When RbDyO2 (space group R-3m) is calculated with MS-B86bl, the near-Fermi-level density of states (DOS, window half-width ≈ 0.2 eV) is 1.068 states/eV per atom, the ⟨v_F⟩ is 0.568 10⁵ m/s, the spin polarisation in the vicinity of the Fermi level is -100 % and the largest atomic spin magnetic moment is 4.758 μB. When the (001) surface of WAlO4 (space group P21/c) (10.0 Å film) is calculated with PBEsol, the near-Fermi-level density of states (DOS, window half-width ≈ 0.2 eV) is 0.436 states/eV per atom.